First-principles data

Formula, Case, Functional, Remark, Result
a-SiO2 with an OH site density of 4.1 sites/nm², "reaction Mo(CO)6 → Mo(CO)5* + CO at a full inhibitor layer of butyl(dimethylamino)dimethylsilane (bound by SiMe2(nBu)(NMe2) + H* → SiC6H15* + C2H7N; 2.1 per nm²), less one molecule per cell,, 1.45 nm² supercell, gas pressure 10 Pa", transition-state theory on r²SCAN+rVV10, not checked against measurements; one patch of a glass that a learned potential made; the slab has a lower form; with estimated vibrations, "Arrhenius activation energy for reaction from the adsorbed state (250 °C) 1.35 eV; log10 of the attempt frequency for reaction from the adsorbed state in s⁻¹ at 250 °C 12.3; base-10 logarithm of the unimolecular rate constant from the adsorbed state in s⁻¹ at 250 °C -0.7; log10 k_r (reverse reaction, k_r in s⁻¹) at 250 °C 8.1; k_B T² d ln k_des/dT for the gaseous product at 250 °C 0.12 eV; base-10 logarithm of the Arrhenius A factor for release of the gaseous product from the surface, in s⁻¹, at 250 °C 13.5"
(0001) surface of β-Si3N4 bearing 6.0 chlorine atoms and 6.0 NH groups per square nanometer, "reaction Cl* + aniline → NHPh* + HCl, 1.50 nm² supercell, gas pressure 10 Pa", transition-state theory on optB88-vdW//r²SCAN+rVV10, r2SCAN+rVV10 missed its lab check on sticking probabilities, "Arrhenius activation energy for reaction from the adsorbed state (250 °C) 1.70 eV; base-10 logarithm of the unimolecular rate constant from the adsorbed state in s⁻¹ at 250 °C -5.8; log10 k_r (reverse reaction, k_r in s⁻¹) at 250 °C -2.1; log10 of the reaction probability at 250 °C -18.4"